| Crystal | Method | Remark | Log10 of the rate constant in cm³ molecule⁻¹ s⁻¹ (100 °C, high-pressure limit) | Log10 of the rate constant in cm³ molecule⁻¹ s⁻¹ (200 °C, high-pressure limit) | Log10 of the rate constant in cm³ molecule⁻¹ s⁻¹ (300 °C, high-pressure limit) | Log10 of the rate constant in cm³ molecule⁻¹ s⁻¹ (400 °C, high-pressure limit) |
|---|---|---|---|---|---|---|
| gas-phase ligand exchange between SiH3N(CH3)2 and SnCl4 to form SiH2ClN(CH3)2 and SnHCl3 | transition-state theory with Eckart tunneling on PBE0-D3(BJ)//ωB97X-D3(BJ) | not checked against measurements | -25.4 | -23.2 | -21.7 | -20.7 |
| gas-phase ligand exchange between SiH2Br2 and BH3 to form SiH3Br and BH2Br | transition-state theory with Eckart tunneling on CCSD(T)//ωB97X-D3(BJ) | not checked against measurements; its basis overbinds saddles with such heavy atoms, so the barrier is probably too low | -20.9 | -19.3 | -18.3 | -17.5 |
| gas-phase ligand exchange Mo(CH2CHCH2)Cp(CO)2 + Al(C2H5)3 → Mo(C2H5)Cp(CO)2 + Al(CH2CHCH2)(C2H5)2 | transition-state theory with Eckart tunneling on PBE0-D3(BJ)//ωB97X-D3(BJ) | not checked against measurements | -31.3 | -28.1 | -25.9 | -24.4 |
| gas-phase reaction SiHCl2NH2 + NH3 → SiHCl(NH2)2 + HCl | transition-state theory with Eckart tunneling on ωB97M-V//ωB97X-D3(BJ) | this method missed its lab check on rates | -17.4 | -16.7 | -16.2 | -15.9 |